Computed values

amorphous SiO$_2$ with a surface OH density of 4.1 nm⁻², band of the Si-O stretch of O bonded to Hf and Si (mixed with the antisymmetric Hf-O stretch of O bonded to Hf and Si; Si-O stretch of OH bonded to Si; the lower in wavenumber of 2 such; one mode per cell) at the reacting site after the step O-H* + O-HfI3* → (O)2HfI2* + HI (earlier: HfI4 binds at O-H and loses I as HI), cell area 1.5 nm² by r²SCAN+rVV10 (remark: not checked against measurements; one small patch, and a learned potential made the glass; the product may have lower forms) -> IR band intensity per simulation cell (electric field along the surface normal) 0.3 km/mol
the reaction Ru(dmpd)2* + H* → Ru(dmpd)* + Hdmpd* on Ru(0001) precovered with 10.1 H per nm², 1.59 nm² cell, Hdmpd: 2,4-dimethyl-1,3-pentadiene, dmpd: 2,4-dimethylpentadienyl by r²SCAN+rVV10//rev-vdW-DF2 (remark: the same calculation in rev-vdW-DF2 missed its lab check on clean surfaces' barriers; the barrier may be far too high, as the path may not begin at the reactant's lowest pose; the layer rearranges into a higher form than its reference, and a lower one may exist; the search may have missed a lower arrangement of the layer; the path may rise further; a lower path may have been missed; only an estimate, as no saddle converged) -> E$_a$ relative to separately adsorbed reactants 1.34 eV
Si on C's site near the interface of SiO2 on the polar faces of 4H-SiC (model 3), 5.8 Å into the 4H-SiC from interface 2, the C face, (000-1), of 4H-SiC against SiO2, at a site bonded to 4 Si by HISS (remark: one site in one model; the same calculation in HSE06 missed its lab check) -> E$_t$ − E$_v$ (+1/0), 4H-SiC 0.47 eV
Sb_1 on monolayer WS$_2$ by r²SCAN+rVV10 (remark: this method missed its lab check on barriers; the search for paths was incomplete) -> lowest-barrier direction's hop activation energy 0.010 eV